Simulation summary

Crystal & Symmetry & Functional & Lightness in the CIE L*a*b* color space & a* value & CIE 1976 b* coordinate & CIELAB chroma \\
\hline
tetragonal CaLa2As2 & No. 127 & r2SCAN+rVV10 & 64 & 0.00 & -3 & 3 \\
hexagonal Hf4SnPN2 & No. 187 & r²SCAN & 79 & 0.00 & -1 & 1 \\
tetragonal CaScB12 & No. 123 & r²SCAN & 63 & -1 & 1 & 1 \\
Fr3Sb & P63/mmc & r2SCAN+rVV10 & 63 & -4 & -2 & 5 \\
tetragonal Sr2Au4In3Sn & No. 115 & r²SCAN & 86 & -1 & 8 & 8 \\
Y2InAs & Cmcm & r2SCAN+rVV10 & 68 & 3 & -1 & 3 \\
monoclinic Sb3Te2Se2 & No. 12 & r2SCAN+rVV10 & 83 & 1 & -1 & 2 \\
cubic YbTi2Al20 & No. 227 & r²SCAN & 87 & 0.00 & 1 & 1 \\
tetragonal Fe4Ge & No. 87 & r²SCAN & 78 & 0.00 & 2 & 2 \\
HfRuRhGa & F-43m & r²SCAN & 75 & 1 & 8 & 8 \\
hexagonal BiNb3Te3 & No. 176 & r2SCAN+rVV10 & 70 & 1 & 2 & 2 \\
rhombohedral Bi6VO12 & No. 148 & r²SCAN & 64 & -9 & 24 & 25 \\
orthorhombic Ho2Rh3Ge5 & No. 72 & r²SCAN & 72 & 0.00 & 0.00 & 0.00 \\
tetragonal BaPdO2 & No. 123 & r²SCAN & 46 & -2 & -10 & 10 \\
monoclinic Hf3Ni7As4 & No. 12 & r²SCAN & 75 & 2 & 2 & 3 \\
tetragonal NdAu2Ge2 & No. 139 & r²SCAN & 76 & 0.00 & -1 & 1 \\
tetragonal Sr2SnAs2 & No. 127 & r2SCAN+rVV10 & 69 & -2 & -3 & 4 \\
cubic V6MnFe & No. 200 & r²SCAN & 85 & -2 & 8 & 8 \\
tetragonal GdPuMn2As2O2 & No. 99 & r²SCAN & 66 & 0.00 & 2 & 2 \\
monoclinic Ce3Al & No. 11 & r²SCAN & 83 & 0.00 & 1 & 1 \\
AlB2-type BaGa2 & - & r²SCAN & 61 & 5 & -18 & 18 \\
ThMoB4 & Cmmm & r²SCAN & 72 & 1 & 1 & 2 \\
TiCr5 & Cmmm & r²SCAN & 77 & 3 & 2 & 3 \\
hexagonal Ru & No. 194 & r²SCAN & 89 & 0.00 & -1 & 1 \\
PtCuAg2 & Pmm2 & r²SCAN & 82 & 0.00 & 5 & 5 \\
Sc4Ir3In & P4/mmm & r²SCAN & 69 & 11 & 7 & 13 \\
orthorhombic FeCo & No. 65 & r²SCAN & 77 & 0.00 & 1 & 1 \\
orthorhombic LaMgCu2 & No. 59 & r²SCAN & 80 & -5 & 8 & 9 \\
BaMgBiSb & I4/mmm & r2SCAN+rVV10 & 60 & 0.00 & -15 & 15 \\
tetragonal Ti5Mo4Pd & No. 123 & r²SCAN & 78 & 2 & 0.00 & 3 \\
hexagonal Zr & No. 194 & r²SCAN & 80 & 0.00 & 0.00 & 0.00 \\
tetragonal Nb2RuIr & No. 123 & r²SCAN & 82 & -2 & -1 & 2 \\